Computed values

Task: estimate the optB88-vdW//rev-vdW-DF2 result for H2O* → OH* + H* on Ir(111) with 1.9 hfac ligands per nm² preadsorbed (1.61 nm² cell, hfac: hexafluoroacetylacetonate) (remark: not checked against measurements; the layer rearranges into a higher form than its reference, and a lower one may exist).
Answer: energy of reaction with all species adsorbed separately 0.53 eV